- gaseous SiH2(NHMe2), name: (dimethylamine)dihydridosilicon: ωB97X-D3(BJ) q_Hirshfeld(Si) -0.09 e, Hirshfeld partial charge of each terminal H ligand at the Si center -0.13 e, Hirshfeld charge on the dimethylamine ligand 0.35 e
- gaseous SiF2Cl, name: chlorodifluorosilyl radical: ωB97X-D3(BJ) q_Hirshfeld(Si) 0.46 e, Hirshfeld (stockholder) charge of each F atom -0.19 e, q_Hirshfeld(Cl) -0.09 e, unpaired spin population on silicon from Hirshfeld analysis 0.74, integrated spin density on each F atom (Hirshfeld partitioning) 0.07, unpaired spin population on chlorine from Hirshfeld analysis 0.13